HSE06+D3(BJ) gives a 2D slab of VPt3S3Se5 in Cm (1L nanosheet) a theoretical energy gap of 0.82 eV.
LDA predicts that a neutral V_{Sc} center in Y-Sc compound Y3Sc2 in R-3m (supercell size: 35 atoms, chemical potential limit: Y-rich) (remark: doubtful: it includes the strain energy of another functional's geometry) has a ΔE_f of 2.01 eV.
r2SCAN+D3(BJ)-ATM+SOC predicts that a Se_{Sn} center in cadmium tin diphosphide chalcopyrite (1/8 substitution) (remark: doubtful: it includes the strain energy of another functional's geometry) has a ΔE_sub of 2.62 eV.
PBEsol predicts that YAgSnPbS4 in P2/m has an E_f of -0.88 eV per atom.